* fluorinated α-Al2O3(0001), with 10.2 F per nm², top Al atom (originally bonded to 3 F and 3 O) carrying 1 PMe3, in a rebuilt form of the surface, 1.37 nm² cell: r2SCAN+rVV10 (remark: a state may be metastable; the surface has many rebuilt forms, and lower ones may exist) outward displacement of the Al atom 0.10 Å